Hg3BeSe4 (I-42m), interstitial Zn
functional: r²SCAN+rVV10
total magnetic moment of the cell with one extra Zn atom relative to the pristine cell: 0.00 μB

ordered Hg0.5Cd0.5Te (R3m, #160), interstitial zinc (Zn_i)
functional: r²SCAN+rVV10
total magnetic moment of the cell with one extra Zn atom relative to the pristine cell: 0.00 μB